AlSr2BaO4F (I4/mcm, No. 140) was studied in AFQMC on the volume (with the RPA's size correction and r2SCAN's curve), where its B_AFQMC equals 98 GPa and its AFQMC equilibrium volume equals 14.73 Å³/atom.